Calculated properties

r2SCAN+rVV10 shifted to the HSE06 gap predicts that chromium trioxide (space group C2/c) has a lowest photon energy with direct absorption coefficient α$_{dir}$ ≥ 1 μm⁻¹ of 3.80 eV, a calculated excess of the optical onset over the energy gap of 0.03 eV, a lowest photon energy with direct absorption coefficient α$_{dir}$ ≥ 10 μm⁻¹ of 3.91 eV, a direct contribution to the absorption coefficient at 589 nm of 0.00 per μm and a theoretical maximum power conversion efficiency of a 0.5 μm thick solar cell from direct absorption of 0.3 %.